Simulation summary

| formula | symmetry | system | method | total fluorine spin population [electrons] | total gallium spin population [electrons] | total lithium spin population [electrons] | total oxygen spin population [electrons] |
|---|---|---|---|---|---|---|---|
| β-Ga2O3 | C2/m | Li_Ga–F_O, charge +1, spin 1, on the Ga site with 4 O at a mean 1.84 Å and the O site with 3 Ga at a mean 1.91 Å, about Cs symmetry | r2SCAN on HSE06 geometries | 0.00 | -0.04 | -0.01 | 2.05 |